Calculated properties

According to r2SCAN-D4//ωB97X-D3(BJ), F atom elimination from SF4Br upon gas-phase electron capture to leave the SF3Br⁻ anion (remark: not checked against measurements; a species has a lower, rearranged form; the neutral has a lower form) has a thermochemical threshold energy at 0 K of -0.80 eV.
According to PBE0-D3(BJ)//ωB97X-D3(BJ), the gas-phase DEA reaction CoH2Cl + e⁻ → CoHCl + H⁻ (remark: not checked against measurements; a ground state's spin is unsure; a species has a lower, rearranged form) has a thermochemical threshold energy at 0 K of -0.13 eV.
At the PBE0-D3(BJ)//ωB97X-D3(BJ) level, the appearance of F⁺ from gaseous Si(SiH3)F2 under electron impact (co-products: Si(SiH3)F + 2 e⁻) (remark: not checked against measurements) shows a thermochemical threshold energy at 0 K of 22.84 eV.
According to B2GP-PLYP-D3(BJ)//ωB97X-D3(BJ), electron-impact polar dissociation of CdO gas to O⁻ + Cd⁺ (remark: not checked against measurements; the neutral has a lower form) has a thermochemical threshold energy at 0 K of 8.10 eV.
According to PBE0-D3(BJ)//ωB97X-D3(BJ), the gas-phase dissociative ionization e⁻ + SiMe3(acac) → SiMe2(acac)⁺ + CH3 + 2 e⁻ (acac: acetylacetonato) (remark: not checked against measurements) has a thermochemical threshold energy at 0 K of 7.19 eV.
At the ωB97M-V//ωB97X-D3(BJ) level, the gas-phase dissociative ionization e⁻ + SnFBr3 → SnBr3 + F⁺ + 2 e⁻ (remark: not checked against measurements) shows a thermochemical threshold energy at 0 K of 21.97 eV.
At the ωB97M-V//ωB97X-D3(BJ) level, electron-impact cracking of ReBr4 gas to ReBr3⁺ + Br + 2e⁻ (remark: not checked against measurements) shows a thermochemical threshold energy at 0 K of 10.66 eV.
According to PBE0-D3(BJ)//ωB97X-D3(BJ), the gas-phase dissociative ionization e⁻ + nHexNH2 → NH2CH2CH2CH2CH2⁺ (rearranged) + C2H5 + 2 e⁻ (parent molecule: hexylamine) has a thermochemical threshold energy at 0 K of 8.77 eV.
According to ωB97M-V//ωB97X-D3(BJ), the gas-phase ion-pair formation e⁻ + SiH(NHtBu)2 → Si(NHtBu)2⁺ + H⁻ + e⁻ (remark: not checked against measurements) has a thermochemical threshold energy at 0 K of 8.27 eV.
According to B2GP-PLYP-D3(BJ)//ωB97X-D3(BJ), the gas-phase dissociative electron attachment e⁻ + NiCl2(NCMe) → NiCl(NCMe)⁻ + Cl (NCMe: acetonitrile) (remark: not checked against measurements) has a thermochemical threshold energy at 0 K of 1.84 eV.
According to CCSD(T)//ωB97X-D3(BJ), electron-impact cracking of CHF3 gas to CHF2⁺ + F + 2e⁻ has a thermochemical threshold energy at 0 K of 14.10 eV.
At the B2GP-PLYP-D3(BJ)//ωB97X-D3(BJ) level, the gas-phase dissociative electron attachment e⁻ + B(OH)3 → B(OH)2 + OH⁻ (remark: not checked against measurements) shows a thermochemical threshold energy at 0 K of 4.49 eV.
According to B2GP-PLYP-D3(BJ)//ωB97X-D3(BJ), the gas-phase ion-pair formation e⁻ + SiF3(hfac) → SiF2(hfac)⁺ + F⁻ + e⁻ (hfac: hexafluoroacetylacetonato) (remark: not checked against measurements) has a thermochemical threshold energy at 0 K of 9.07 eV.
At the r2SCAN-D4//ωB97X-D3(BJ) level, the gas-phase ion-pair formation e⁻ + Me2O → CH2OMe⁺ + H⁻ + e⁻ (parent molecule: dimethyl ether) (remark: not checked against measurements) shows a thermochemical threshold energy at 0 K of 10.35 eV.
At the CCSD(T)//ωB97X-D3(BJ) level, electron-impact ion-pair formation from gas-phase TiF(OH) giving Ti(OH)⁺ and F⁻ (remark: not checked against measurements) shows a thermochemical threshold energy at 0 K of 9.91 eV.
At the PBE0-D3(BJ)//ωB97X-D3(BJ) level, the gas-phase dissociative ionization e⁻ + Ti(MeCp)Br3 → TiBr3⁺ + MeCp + 2 e⁻ (remark: not checked against measurements) shows a thermochemical threshold energy at 0 K of 11.85 eV.
At the PBE0-D3(BJ)//ωB97X-D3(BJ) level, the gas-phase dissociative ionization e⁻ + CoCp(CO)(PH3) → Co(CO)(PH3) + Cp⁺ + 2 e⁻ (remark: not checked against measurements) shows a thermochemical threshold energy at 0 K of 11.49 eV.
According to r2SCAN-D4//ωB97X-D3(BJ), the gas-phase DEA reaction CHCl + e⁻ → CH + Cl⁻ (remark: not checked against measurements; a ground state's spin is unsure) has a thermochemical threshold energy at 0 K of 0.75 eV.
At the CCSD(T)//ωB97X-D3(BJ) level, the gas-phase dissociative electron attachment e⁻ + SiH(NHtBu) → SiH + NHtBu⁻ (remark: not checked against measurements) shows a thermochemical threshold energy at 0 K of 3.53 eV.
At the ωB97M-V//ωB97X-D3(BJ) level, electron-impact cracking of CBrI2 gas to CI2⁺ + Br + 2e⁻ (remark: not checked against measurements) shows a thermochemical threshold energy at 0 K of 10.64 eV.
According to B2GP-PLYP-D3(BJ)//ωB97X-D3(BJ), the gas-phase dissociative electron attachment e⁻ + Zn(OH)(Me-amd) → Zn(Me-amd)⁻ (rearranged) + OH (Me-amd: N,N'-dimethylacetamidinato) (remark: not checked against measurements) has a thermochemical threshold energy at 0 K of 2.92 eV.
According to PBE0-D3(BJ)//ωB97X-D3(BJ), H atom elimination from SiH2F upon gas-phase electron capture to leave the SiHF⁻ anion (remark: not checked against measurements) has a thermochemical threshold energy at 0 K of 1.68 eV.
At the B2GP-PLYP-D3(BJ)//ωB97X-D3(BJ) level, the gas-phase dissociative electron attachment e⁻ + Al(iPr)3 → Al(iPr)2⁻ + iPr (remark: not checked against measurements) shows a thermochemical threshold energy at 0 K of 1.98 eV.
According to B2GP-PLYP-D3(BJ)//ωB97X-D3(BJ), OH⁻ formation via the gas-phase ion-pair process In(OH) + e → OH⁻ + In⁺ + e (remark: not checked against measurements) has a thermochemical threshold energy at 0 K of 8.03 eV.